First-principles data

Q: What does DFT-r2SCAN give for Mg₂ZnCdTe₄ (Pm, monoclinic)?
A: The lowest optical phonon at the zone centre (negative if imaginary) is 34.11 cm⁻¹, the mean electronic relative permittivity is 6.108 and the long-wavelength refractive index (mean over directions) is 2.471.

Q: What does DFT-PBEsol give for Sr₃SSe₂ (P-3m1, trigonal) (+1% uniaxial deformation along [1-100])?
A: The lowest optical phonon at the zone centre (negative if imaginary) is 79.15 cm⁻¹.

Task: estimate the DFT-HSE06 result for NbAg4 (I4/m) (on the lattice of NbPd4).
Answer: lowest optical phonon at the zone centre (negative if imaginary) 145.3 cm⁻¹

Q: What does DFT-r2SCAN give for ScNb₂Si (P4/mmm, tetragonal)?
A: The lowest optical phonon at the zone centre (negative if imaginary) is 134.7 cm⁻¹.

Task: estimate the MEAM (force field) result for zincblende aluminum nitride (+3.6% [001]/[110] shear strain).
Answer: lowest optical phonon at the zone centre (negative if imaginary) 800.4 cm⁻¹

Q: What does DFT-r2SCAN give for Ru₂Al₂Ge (P-3m1, trigonal) (lattice fixed to that of Co₂Al₂Ge)?
A: The lowest optical phonon at the zone centre (negative if imaginary) is 109.8 cm⁻¹.

Q: What does EAM (force field) give for Ta₅Mo (Cmmm, orthorhombic)?
A: The lowest optical phonon at the zone centre (negative if imaginary) is 69.74 cm⁻¹.

Q: What does SG4 give for perovskite lanthanum lutetium oxide?
A: The lowest optical phonon at the zone centre (negative if imaginary) is 69.60 cm⁻¹.

Task: estimate the DFT-PBEsol result for CaCuBN (P4/nmm, tetragonal).
Answer: lowest optical phonon at the zone centre (negative if imaginary) 133.1 cm⁻¹

Q: What does PET-MAD-S 1.6 (machine-learned potential) give for Y3LuCo4 (Cm) (at 2.5 GPa)?
A: The lowest optical phonon at the zone centre (negative if imaginary) is 87.94 cm⁻¹.

Q: What does r2SCAN+D3(BJ) give for MgSnBr6 (R-3) (+3% biaxial strain in the (0001) plane, other dimensions held)?
A: The lowest optical phonon at the zone centre (negative if imaginary) is 54.39 cm⁻¹, the mean electronic relative permittivity is 4.374 and the long-wavelength refractive index (mean over directions) is 2.091.

Task: estimate the DFT-PBEsol result for MgBeSn₂As₄ (I-4, tetragonal).
Answer: lowest optical phonon at the zone centre (negative if imaginary) 64.61 cm⁻¹

Task: estimate the HISS+SOC result for CsZn₄BiAs₂ (P4/mmm, tetragonal) (2 GPa).
Answer: lowest optical phonon at the zone centre (negative if imaginary) -27.16 cm⁻¹

Q: What does DFT-PBEsol give for KTO (Pm-3m, cubic) (+2% uniaxial deformation along [111])?
A: The lowest optical phonon at the zone centre (negative if imaginary) is -48.36 cm⁻¹.

Q: What does HISS give for RuNiMgGa (F-43m, cubic)?
A: The lowest optical phonon at the zone centre (negative if imaginary) is 208.3 cm⁻¹.

Task: estimate the PET-MAD-S 1.6 (machine-learned potential) result for La₄Cu₃Ge (Pmm2, orthorhombic) (biaxially strained by +2.4% in the (001) plane).
Answer: lowest optical phonon at the zone centre (negative if imaginary) 43.06 cm⁻¹